Simulation summary

## interstitial H in amorphous InGaZnO4 (cooled at 270 K/ps), 168-atom sample no. 2
HSE06 + transition-state theory with r²SCAN prefactors results
remark: a learned potential made the glass; the activation energy is too high, to judge by measurements
Ea from an Arrhenius fit of the defect diffusivity over 100–400 °C, charge state +1: 1.52 eV
log₁₀(D₀ / cm² s⁻¹) for charge state +1, 100–400 °C: -1.1

## H interstitial in amorphous In-Ga-Zn-O (In:Ga:Zn = 5:1:6), averaged over samples
HSE06 (relaxed in HSE06) + transition-state theory with r²SCAN prefactors results
remark: a learned potential made the glass; the activation energy is too high, to judge by measurements
Ea from an Arrhenius fit of the defect diffusivity over 100–400 °C, charge state +1: 1.07 eV

## interstitial H in amorphous In-Zn oxide (In:Zn = 5:1), 174-atom sample no. 2
DD-PBE0 + transition-state theory with r²SCAN prefactors results
remark: a learned potential made the glass; the activation energy is too high, to judge by measurements
Ea from an Arrhenius fit of the defect diffusivity over 100–400 °C, charge state +1: 1.05 eV
log₁₀(D₀ / cm² s⁻¹) for charge state +1, 100–400 °C: -1.4

## hydrogen interstitial (H_i) in amorphous Ga-Zn oxide with Ga:Zn = 1:1, 162-atom supercell, sample 4
HSE06 + transition-state theory with r²SCAN prefactors results
remark: a learned potential made the glass; the activation energy is too high, to judge by measurements
Ea from an Arrhenius fit of the defect diffusivity over 100–400 °C, charge state +1: 1.19 eV
log₁₀(D₀ / cm² s⁻¹) for charge state +1, 100–400 °C: -1.6

## hydrogen interstitial (H_i) in amorphous In-Zn oxide with In:Zn = 2:1, 168-atom supercell, sample 6
HSE06 (relaxed in HSE06) + transition-state theory with r²SCAN prefactors results
remark: a learned potential made the glass; the activation energy is too high, to judge by measurements; the highest saddle's energy is only estimated
Ea from an Arrhenius fit of the defect diffusivity over 100–400 °C, charge state +1: 0.99 eV
log₁₀(D₀ / cm² s⁻¹) for charge state +1, 100–400 °C: -2.0

## interstitial H in amorphous In-Zn oxide (In:Zn = 1:3), 153-atom sample no. 4
HSE06 + transition-state theory with r²SCAN prefactors results
remark: a learned potential made the glass; the activation energy is too high, to judge by measurements; the highest saddle's energy is only estimated
Ea from an Arrhenius fit of the defect diffusivity over 100–400 °C, charge state +1: 1.01 eV
log₁₀(D₀ / cm² s⁻¹) for charge state +1, 100–400 °C: -1.1

## hydrogen interstitial (H_i) in amorphous Ga-Zn oxide with Ga:Zn = 5:1, 174-atom supercell, sample 5
HISS + transition-state theory with r²SCAN prefactors results
remark: a learned potential made the glass; the activation energy is too high, to judge by measurements
Ea from an Arrhenius fit of the defect diffusivity over 100–400 °C, charge state +1: 1.13 eV
log₁₀(D₀ / cm² s⁻¹) for charge state +1, 100–400 °C: -2.0

## H interstitial in amorphous In-Ga-Zn-O (In:Ga:Zn = 10:1:1), 177-atom supercell, sample 6
HISS + transition-state theory with r²SCAN prefactors results
remark: a learned potential made the glass; the activation energy is too high, to judge by measurements
Ea from an Arrhenius fit of the defect diffusivity over 100–400 °C, charge state +1: 1.66 eV
log₁₀(D₀ / cm² s⁻¹) for charge state +1, 100–400 °C: 1.0

## hydrogen interstitial (H_i) in amorphous In-Zn oxide with In:Zn = 1:2, averaged over samples
r²SCAN + transition-state theory results
remark: a learned potential made the glass; the activation energy is too high, to judge by measurements
Ea from an Arrhenius fit of the defect diffusivity over 100–400 °C, charge state +1: 1.25 eV